## Sc4GeP3 (Pm-3m, no. 221), (100) facet
the study of adsorption in HSE06 (starting from r2SCAN's structures) results
remark: on one of two sides that nearly tie
adsorption energy E_ads of CO calculated with the HSE06 hybrid functional: -0.62 eV
HSE06 adsorption energy difference E_ads(H) − E_ads(CO): 0.11 eV

## Cu3Mn2TaO6 (C2/m), (010) surface, slab: large
the study of adsorption in HSE06 (starting from r2SCAN's structures) results
adsorption energy E_ads of CO calculated with the HSE06 hybrid functional: -0.23 eV

## Li2ThI6 (P-31m), (10-10) surface, slab: large
the study of adsorption in HSE06 (starting from r2SCAN+rVV10's structures) results
adsorption energy E_ads of CO calculated with the HSE06 hybrid functional: -0.27 eV

## Mg4HfTi3N8 (P2/m, no. 10), (211) facet
the study of adsorption in HSE06 (starting from r2SCAN+rVV10's structures) results
adsorption energy E_ads of CO calculated with the HSE06 hybrid functional: -1.02 eV